Calculated properties

RPBE on r2SCAN geometries run on cubic Rh (#225), Ti in solid solution (remark: the same calculation in r2SCAN missed its lab check on differences between solutes) finished: equilibrium vacancy-mechanism diffusion activation energy Q, measured from its lowest-energy site = 3.46 eV
RPBE on r2SCAN geometries run on W (Pm-3n), dissolved Cu (remark: the same calculation in r2SCAN missed its lab check on differences between solutes) finished: equilibrium vacancy-mechanism diffusion activation energy Q, measured from its lowest-energy site = 6.17 eV
PBEsol on r2SCAN geometries run on cubic Ta (#229), W in solid solution (remark: the same calculation in r2SCAN missed its lab check on differences between solutes) finished: equilibrium vacancy-mechanism diffusion activation energy Q, measured from its lowest-energy site = 4.69 eV
optB86b-vdW on r2SCAN geometries run on hexagonal Hf (#194), Cu in solid solution (remark: the same calculation in r2SCAN missed its lab check on differences between solutes) finished: equilibrium vacancy-mechanism diffusion activation energy Q, measured from its lowest-energy site = 3.00 eV
optB86b-vdW on r2SCAN geometries run on cubic Ir (#225), Fe in solid solution (remark: the same calculation in r2SCAN missed its lab check on differences between solutes) finished: equilibrium vacancy-mechanism diffusion activation energy Q, measured from its lowest-energy site = 4.15 eV
PBEsol on r2SCAN geometries run on Cu (Fm-3m), dissolved Hf (remark: the same calculation in r2SCAN missed its lab check on differences between solutes) finished: equilibrium vacancy-mechanism diffusion activation energy Q, measured from its lowest-energy site = 1.71 eV
r2SCAN run on cubic Mo (#229), Li in solid solution (remark: this method missed its lab check on differences between solutes) finished: equilibrium vacancy-mechanism diffusion activation energy Q, measured from its lowest-energy site = 4.42 eV
RPBE on r2SCAN geometries run on hexagonal Re (#194), W in solid solution (remark: the same calculation in r2SCAN missed its lab check on differences between solutes) finished: equilibrium vacancy-mechanism diffusion activation energy Q, measured from its lowest-energy site = 4.65 eV
PBEsol on r2SCAN geometries run on hexagonal Os (#194), Co in solid solution (remark: the same calculation in r2SCAN missed its lab check on differences between solutes) finished: equilibrium vacancy-mechanism diffusion activation energy Q, measured from its lowest-energy site = 6.21 eV
PBEsol on r2SCAN geometries run on hexagonal Ti (#194), Ag in solid solution (remark: the same calculation in r2SCAN missed its lab check on differences between solutes) finished: equilibrium vacancy-mechanism diffusion activation energy Q, measured from its lowest-energy site = 2.81 eV
PBEsol on r2SCAN geometries run on hexagonal Ru (#194), Mo in solid solution (remark: the same calculation in r2SCAN missed its lab check on differences between solutes) finished: equilibrium vacancy-mechanism diffusion activation energy Q, measured from its lowest-energy site = 5.43 eV